bare Cu(111) slab, reaction Hf(NO3)4 → HfN4O12* (with its ring open) at a full inhibitor layer of acetic acid (bound by AcOH → C2H3O2* + ½ H2; 6.7 per nm²), A = 1.48 nm² per cell by r2SCAN+rVV10 (remark: an unconfirmed saddle; the inhibitors move aside, over an unknown barrier) => transition-state N–O distance (reacting atoms) 1.58 angstrom, transition-state N–Cu distance (reacting atoms) 3.26 angstrom, transition-state O–Cu distance (reacting atoms) 2.02 angstrom
bare W(110) slab, reaction Hf(NO3)4 → HfN4O12* (with its ring open) at a full inhibitor layer of acetic acid (bound by AcOH → C2H3O2* + ½ H2; 7.4 per nm²), A = 1.48 nm² per cell by r2SCAN+rVV10 (remark: an unconfirmed saddle; its electronic state is in doubt; other bonds change too; the inhibitors move aside, over an unknown barrier) => transition-state N–O distance (reacting atoms) 1.43 angstrom, transition-state N–W distance (reacting atoms) 2.74 angstrom, transition-state O–W distance (reacting atoms) 2.19 angstrom